DFT results

Compound	System	Theory	Remark	Result
N diffusion along the Σ17 (530)[001] symmetric tilt grain boundary in bcc Mo	-	RPBE	the same calculation in r2SCAN missed its lab check	migration barrier of the interstitial N (along [001]) 1.19 eV; migration barrier of the interstitial N (along [3-50]) 1.19 eV
N diffusion along the Σ3 (111)[1-10] symmetric tilt grain boundary in bcc W	-	r2SCAN meta-GGA	this method missed its lab check	migration barrier of the interstitial N (along [1-10]) 2.37 eV; migration barrier of the interstitial N (along [11-2]) 2.37 eV
N diffusion along the coincidence interface of Ru(0001) with Ta-terminated WC-type TaN(0001)	16:13 supercell match, relative rotation 13.9°, with the strain (2.2% and 2.2%) applied to TaN	r2SCAN meta-GGA	this method missed its lab check; an idealized interface	migration barrier of the interstitial N (along [2-1-10]) 2.47 eV; migration barrier of the interstitial N (along [01-10]) 2.47 eV